Computed values

MACE-MPA-0 (machine-learned potential) predicts that Ta4C in No. 221 has a formation energy from the elements of -0.15 eV atom⁻¹.